First-principles data

Formula, Symmetry, Case, experiment, Method, Remark, Result
ZrRhP, F-43m, -, -, r2SCAN, without LO-TO splitting, highest optical phonon frequency at Γ 255 cm-1
CsSnH, Ama2, +2.25% [010]/[100] shear strain, -, r²SCAN+SOC, -, strain energy 0.084 meV/atom; shear stress σ_s 0.035 GPa
montroydite (HgO), Pnma, +1% biaxial strain in the (001) plane, -, HSE06+D3, -, calculated smallest valence-to-conduction band gap at the same k-point 3.015 eV; strain energy 0.655 meV/atom; mean in-plane stress (negative in compression) 0.752 GPa
CdYSn2, P4/mmm, -, -, r2SCAN, -, volumetric mass density 7.350 g/cm³; average nearest-neighbor distance 3.238 angstrom; cell parameter a 4.739 angstrom; lattice constant c 4.413 angstrom; average distance from the Cd site to its 12 nearest neighbors 3.276 angstrom
Ba2LaNbO6, C2/m, -, -, HSE06, -, calculated smallest valence-to-conduction band gap at the same k-point 4.718 eV
Zr3TiSe2Te6, P2/m, +2% biaxial strain parallel to (001), -, HSE06+D3(BJ), -, calculated band gap E_g 0.00 eV
HfVSn, I4/mmm, -, -, SevenNet-0 (machine-learned potential), doubtful: it relaxed to a cell whose proportions differ from the given one's by over 8%, volume 20.4 Å³ per atom
NaCd2AlS4, I-42m, -, -, PBEsol, -, m_e* 0.21 m0
Sc2AuAl, P4/mmm, -, -, LAK, -, D(E) averaged from about 0.2 eV below to about 0.2 eV above E_F 0.496 states/eV per atom; ⟨v_F⟩ 4.689 10⁵ m/s
MnTe, Cmc21, -1.2% biaxial strain in the (100) plane, "unstrained MnTe (NiAs type, P63/mmc): ordered moment 5 μB (for Mn)", r2SCAN, -, highest phonon frequency at q = 0 for the cell used in the calculation 193.3 cm-1; largest atomic spin magnetic moment 4.464 μB; strain energy 1.579 meV/atom; mean in-plane stress (negative in compression) -0.661 GPa
TiNbGa2As2, P4mm, keeping the TiNbSi2As2 lattice, -, HSE06, -, D(E) averaged from about 0.2 eV below to about 0.2 eV above E_F 0.362 states/eV per atom
TiMnPt2, I4/mmm, -, -, HSE12s, without LO-TO splitting, highest optical phonon frequency at Γ 279 cm-1